First-principles data

Within HSE06, ScAl3GeO8 [Cm] (remark: doubtful: it includes the strain energy of another functional's geometry) is found to have a formation energy referenced to the C2/m phases of Al4GeO8 and Sc4GeO8 of 7.181 meV atom⁻¹.